Within HSE06, F_i near the a-Al2O3/a-InGaZnO4 interface (0.2 Å into the amorphous Al2O3 from interface 1, bonded to 2 Al at charge +1, bonded to 3 Al at charge -1) (remark: one site in one model; a metastable level; the glass itself may hold the carrier; includes a wider rearrangement of the stack; this method missed its lab check; includes rebonding) is found to have a vertical level above valence band of amorphous InGaZnO4 (charge 0 to -1) of 2.72 eV, a relaxation energy after the vertical transition (charge 0 to -1) of 1.93 eV and a mass-weighted displacement ΔQ between the charge states (0/-1) of 8.0 amu^½ Å. Within rev-vdW-DF2//r2SCAN+rVV10, the reaction AsH3(g) + CH3* → AsH2* + CH4(g) (exchange with a surface group; the molecule's H atom bonds to the surface group's C atom, and the rest of the molecule stays on the surface) at a surface Al atom on otherwise uncovered (110) surface of AlAs (a neighbouring As bears H, 1.36 nm² cell) (remark: not checked against measurements) is found to have a reaction energy (from the separated reactants to the separated products) of -0.74 eV and a reaction energy (from the separated reactants to the adsorbed products, before desorption) of -0.94 eV. Within ωB97M-V//ωB97X-D3(BJ), the gas-phase dissociative ionization e⁻ + Mg(EtCp)(NH2) → Mg(EtCp)⁺ + NH2 + 2 e⁻ (remark: not checked against measurements) is found to have a thermochemical threshold energy at 0 K of 9.96 eV. Ag on Al's site in In3AlAs4 (P-43m) (an ordered alloy) was studied in DD-RSH-CAM (remark: not converged with the cell's size; spin-orbit coupling matters here, and is left out; less sure for a partly filled d or f shell), where its transition level above valence band (0/-1) equals 0.18 eV and its transition level below conduction band (0/-1) equals 0.98 eV. Hafnium-site titanium complexed with hafnium-site magnesium in monoclinic HfO2 (net spin 0 μB at charge -2 and 1 μB at charge -3) was studied in r2SCAN (remark: the pair isn't bound at some charges; the host also self-traps holes; such values missed their lab check), where its emission width at 0 K (hole capture at charge -3) equals 0.54 eV. The band of the symmetric In-O stretch of OH bonded to three In (mixed with the In-O stretch of OH bonded to Hf and In; one mode per cell) at the reacting site after the step O-H* + HfCl4 → O-HfCl3* + HCl on hydroxylated (111) surface of bixbyite In2O3 with a bridging OH density of 3.4 nm⁻² (1.8 nm² cell) was studied in r2SCAN+rVV10 (remark: the product may have lower forms), where its mean length of the stretching bonds equals 2.281 Å and its Cartesian force constant between the bond's two atoms (along the bond) equals 2.6 eV/Å². Within DD-PBE0 on HSE06 geometries, gallium-site magnesium complexed with nitrogen-site fluorine in wurtzite GaN (P6_3mc) (charge 0, spin 1/2, about C1 symmetry, nucleus: N with 4 Ga at 1.93 to 1.95 Å, 1.95 Å from the atom with the most spin) (remark: this charge is never the stable one) is found to have an isotropic ¹⁴N hyperfine coupling a of 33.5 MHz, an axial ¹⁴N hyperfine coupling b (A∥ = a + 2b) of 3.53 MHz, a quadrupole coupling eQVzz/h of ¹⁴N of -0.10 MHz and a net spin on the atom (in its Voronoi cell) of 0.079 electrons. Within a mean-field microkinetic model on optB88-vdW//rev-vdW-DF2 (worse than guessing on published processes), the IrF6/N2H4 thermal ALD process for Ir on Ir(100) (doses: 10 Pa for 2 s then 100 Pa for 10 s, with 5 s purges) (remark: this model missed its lab check; etching; that may be false, as this functional puts deposition too far uphill) is found to have a net Ir growth per cycle (400 °C) of -2.6 atoms/nm². adsorbed HCOOH on bare Ti(0001) (coverage 0.84 per nm², intact) was studied in rev-vdW-DF2 (remark: the same calculation in r2SCAN+rVV10 missed its lab check; the program warned about an electronic state; at best metastable, as a reacted form is lower in r2SCAN+rVV10), where its adsorption energy (negative if bound) equals -3.01 eV. Within r2SCAN, Ni at the Al Σ3 (112)[1-10] symmetric tilt GB (fcc) (most stable interstitial site, one solute atom per 0.78 nm²) (remark: this method missed its lab check; may depend on the cell's size) is found to have a segregation energy from a substitutional site in bulk Al (negative if bound) of -0.65 eV. BAs (F-43m) (in biaxial tension in (111), equal strains in the plane, free along its normal) was studied in r2SCAN, where its volume change (at 0.8% biaxial strain) equals 1.4 %, its volume change (at 2% biaxial strain) equals 3.6 %, its volume change (at 4% biaxial strain) equals 7.4 %, its volume change (at 6% biaxial strain) equals 11.2 %, its volume change (at 8% biaxial strain) equals 15.0 % and its volume change (at 10% biaxial strain) equals 19.0 %. Within r2SCAN, H_i near the amorphous-Al2O3/β-Ga2O3(-201) heterointerface (5.0 Å into the β-Ga2O3 from interface 2, bonded to 1 O at charge +1, bonded to 2 Ga at charge -1) (remark: one site in one model; shallow levels aren't counted) is found to have a stable charge across the gap of β-Ga2O3 of 1 e. Reacted Zr(NMe2)4 (split into C6H18FN3Zr (with F from the slab, on O and Si) and C2H6N (on Si)) on (101) face of alpha-cristobalite (SiO2) bearing 4.9 fluorine atoms per square nanometer (coverage 0.61 per nm²) was studied in r2SCAN on r2SCAN+rVV10 geometries (remark: other products may be lower), where its shift of the vacuum level by the adsorbate (relative to the adsorbate-free surface) equals -1.50 eV. Within HSE06, the hydrogen interstitial complexed with boron-site carbon in hexagonal BN (at the measured lattice, charge +1, spin 1/2, about C3v symmetry, nucleus: N with 3 B at 1.47 Å, 1.79 Å from the atom with the most spin) (remark: this charge is never the stable one) is found to have an isotropic ¹⁴N hyperfine coupling a of 13.0 MHz, an axial ¹⁴N hyperfine coupling b (A∥ = a + 2b) of 5.96 MHz, a quadrupole coupling eQVzz/h of ¹⁴N of 0.81 MHz, a field-gradient asymmetry η of 0.00, a net spin on the atom (in its Voronoi cell) of 0.107 electrons and a net s spin on the atom (in its PAW sphere) of 0.006 electrons. One impact of a neutral 15 eV Ar atom on initially clean buckled-dimer Si(100)-p(2×2) with 13.5 F atoms added per nm² (incident along the normal, aimed at a point 0.1 Å from the highest Si atom, on a line that passes 1.30 Å from F 0.8 Å above the top and 1.50 Å from F 0.6 Å above the top, slab at 0 K, at the moment of the greatest force on the projectile) was studied in RPBE on r2SCAN geometries (remark: not checked against measurements; one trajectory, not a mean), where its potential energy (relative to the slab at rest and the projectile far away) equals 8.28 eV. Within PBEsol, Cu substituting for Si at the (103)[010] symmetric tilt grain boundary in C11b MoSi2 (one solute atom per 0.99 nm²) (remark: not checked against measurements) is found to have a Rice-Wang change in the work of separation per solute atom (negative if embrittling) (solute at its most stable site on either fracture surface) of 0.92 eV. Within HSE06 on r2SCAN+rVV10 geometries, polar Pca2₁ ZrO2 with anion-site N at 3.12% and charge-compensating O vacancies at 1.56% of the O sites ((001) film at -2% biaxial strain, Zr32O61N2 cell, uniform polarization reversal through the tetragonal structure) (remark: not checked against measurements) is found to have a switching barrier of 32.2 meV per formula unit. Within PBEsol on HSE06 geometries, Ti on Si's site next to interstitial F in 4H-SiC (P63mc) (4H polytype, charge 0, spin 1/2, on the quasi-cubic site of Si, about Cs symmetry, nucleus: C with 4 Si at 1.86 to 1.89 Å, 3.89 Å from the atom with the most spin, mean of 2 alike) (remark: this charge is never the stable one) is found to have an isotropic ¹³C hyperfine coupling a of 17.3 MHz, an axial ¹³C hyperfine coupling b (A∥ = a + 2b) of 0.97 MHz and a net spin on the atom (in its Voronoi cell) of 0.012 electrons. gaseous Ru(EtCp)(CO)2 (name: dicarbonyl(ethylcyclopentadienyl)ruthenium) was studied in G0W0@ωB97X-D3(BJ)//ωB97X-D3(BJ) (remark: not checked against measurements), where its binding energy of occupied level 7 (counted from the highest, with levels of like energy grouped) equals 9.7 eV, its binding energy of occupied level 8 (counted from the highest, with levels of like energy grouped) equals 9.9 eV, its binding energy of occupied level 9 (counted from the highest, with levels of like energy grouped) equals 10.4 eV, its binding energy of occupied level 10 (counted from the highest, with levels of like energy grouped) equals 12.6 eV, its binding energy of occupied level 11 (counted from the highest, with levels of like energy grouped) equals 12.8 eV and its binding energy of occupied level 12 (counted from the highest, with levels of like energy grouped) equals 13.5 eV. Within optB88-vdW//rev-vdW-DF2, dissociation of adsorbed CH2NH2 into CH2NH* and H* on Si-terminated Mo5Si3(110) (remark: not checked against measurements) is found to have a reaction energy (each species adsorbed separately) of -0.68 eV. Within r2SCAN, an O vacancy with added H near the interface of amorphous HfO2 on amorphous In3GaZn2O8 (0.1 Å into the amorphous HfO2 from interface 1) (remark: one site in one model; the defect moves or rebonds away from this site; a lower structure may be missing; the passivant doesn't stay bonded at the defect; binding against interstitial H probably comes from the glass's unlike sites, not an attraction; includes a wider rearrangement of the stack; not checked against measurements) is found to have a binding energy (positive if bound) relative to interstitial H 5.6 Å into the amorphous HfO2 (Fermi level at mid-gap of amorphous In3GaZn2O8) of 0.57 eV. the reaction Si2Cl6* → 2 SiCl3* on Si-terminated PtSi(011) (axes b < a < c) precovered with 15.8 Si per nm² (1.58 nm² cell) was studied in RPBE//rev-vdW-DF2 (remark: the search may have missed a lower arrangement of the layer; DFT didn't follow the whole path), where its energy of the transition state relative to the gas-phase reactant equals 1.82 eV. Within r2SCAN, Pd2Al3 (P-3m1) (D513 structure, in shear on (11-20) along [0001], other stresses relaxed) (remark: the indices depend on the axes' setting, which may be turned 180° about c from the usual one) is found to have a true shear stress (at 1.4% shear strain) of 1.02 GPa, a true shear stress (at 3.5% shear strain) of 2.52 GPa, a true shear stress (at 7% shear strain) of 4.85 GPa, a true shear stress (at 10.5% shear strain) of 6.99 GPa, a true shear stress (at 14% shear strain) of 8.59 GPa and a true shear stress (at 17.5% shear strain) of 9.44 GPa. Fe_Al at a perfect a-type screw dislocation in the basal plane in AlN (P6_3mc) (Burgers vector 1/3⟨11-20⟩, line along ⟨11-20⟩, core structure: shuffle set, in the middle of a six-membered ring, one defect per 12.4 Å of line) was studied in dielectric-dependent r2SCAN hybrid on r2SCAN geometries (remark: the same calculation in r2SCAN missed its lab check in Si), where its binding energy to the dislocation (positive if they attract, Fermi level at mid-gap, charge -1 at the core and 0 in the bulk) equals 0.69 eV. Within r2SCAN, an O atom (bonded to 1 In and 2 Ga; 3.75 Å from the defect) at interstitial H (charge +1; as a hydroxyl; nearest metals Ga at 2.3 Å, Ga at 2.5 Å, Ga at 2.5 Å, Ga at 2.7 Å and Ga at 3.2 Å) in amorphous indium gallium oxide with an atomic In:Ga ratio of 1:5 (remark: such values missed their lab check; a learned potential made the glass) is found to have a quadrupole coupling C_Q of ¹⁷O of 5.57 MHz and a field-gradient asymmetry η of 0.16. Within r2SCAN, B diffusion along the Σ7 (21-30)[0001] symmetric tilt grain boundary in hcp Ru (remark: this method missed its lab check) is found to have an activation energy including any defect formation (along [0001]) of 1.12 eV, an activation energy including any defect formation (along [4-510]) of 2.27 eV, an activation energy in the easiest direction minus the bulk's of -0.63 eV and an activation energy in the easiest direction minus the bulk's, plus the segregation energy of -2.59 eV. Within r2SCAN, an In atom (bonded to 6 O; 3.70 Å from the defect) at an O vacancy holding two H (charge +2; as one H on metal and a hydroxyl; the missing O was bonded to 1 In and 2 Ga; nearest metals Ga at 1.9 Å, In at 2.1 Å, Ga at 2.5 Å, In at 3.1 Å and Ga at 3.5 Å) in amorphous In-Ga-Zn oxide (In:Ga:Zn = 2:3:1) (remark: not checked against measurements; a learned potential made the glass; without the cell's charged background, about 0.2 eV higher per unit of positive charge; with the core hole its sign may differ) is found to have an initial-state In 1s binding-energy shift (relative to its element's mean in the defect-free film) of 0.43 eV and an initial-state In 1s binding-energy shift (relative to the same atom without the defect) of 0.34 eV. Within RPBE//rev-vdW-DF2, the reaction H2* + I* → HI* + H* on Al/Cu-terminated θ-CuAl2(101) (remark: not checked against measurements) is found to have a reaction energy (each species adsorbed separately) of 1.26 eV. An In atom (bonded to 6 O; 3.40 Å from the defect) at an O vacancy holding two H (charge +2; as one H on metal and a hydroxyl; the missing O was bonded to 2 In and 1 Ga; nearest metals Ga at 1.9 Å, In at 2.2 Å, In at 2.2 Å, In at 3.4 Å and In at 3.7 Å) in amorphous indium gallium oxide with an atomic In:Ga ratio of 2:1 was studied in r2SCAN (remark: not checked against measurements; a learned potential made the glass; without the cell's charged background, about 0.2 eV higher per unit of positive charge; with the core hole its sign may differ), where its initial-state In 1s binding-energy shift (relative to its element's mean in the defect-free film) equals -0.22 eV and its initial-state In 1s binding-energy shift (relative to the same atom without the defect) equals -0.02 eV. Si on Al's site in alpha-Al2O3 (R-3c) (net spin 0 μB at charge +1 and 1 μB at charge 0) was studied in DD-r2SCAN (remark: one charge is never the lowest (negative U); from an extrapolated curve; such values missed their lab check), where its relaxation energy (charge 0, from the geometry of charge +1) equals 2.99 eV and its Huang Rhys factor (charge 0, from the geometry of charge +1) equals 61. The ligand transfer F* + SiCl3(CH3) → Cl* + SiFCl2(CH3), which hands Cl to the added Zr atom (originally bonded to 6 F) on β-ZrF4(100) with one added ZrF4 unit (1.54 nm² cell) was studied in transition-state theory on RPBE//r2SCAN+rVV10 (remark: r2SCAN+rVV10 missed its lab check on barriers), where its log10 of the rate of crossing the barrier in s⁻¹ (from the gas at 1 Torr, per free site, 150 °C) equals -13.7, its log10 of the rate of crossing the barrier in s⁻¹ (from the gas at 1 Torr, per free site, 250 °C) equals -11.1 and its log10 of the rate of crossing the barrier in s⁻¹ (from the gas at 1 Torr, per free site, 350 °C) equals -9.4. An O atom (bonded to 2 In and 2 Ga; 3.92 Å from the defect) at interstitial H (charge -1; as a hydroxyl; nearest metals Ga at 2.4 Å, In at 2.8 Å, Ga at 2.9 Å, Ga at 3.1 Å and Ga at 3.4 Å) in amorphous indium gallium oxide with an atomic In:Ga ratio of 1:2 was studied in HSE06 on r2SCAN geometries (remark: such values missed their lab check; a learned potential made the glass; metals trap two of the electrons, and in HSE06 such forms are almost never as stable as charge +1), where its quadrupole coupling C_Q of ¹⁷O equals 1.85 MHz.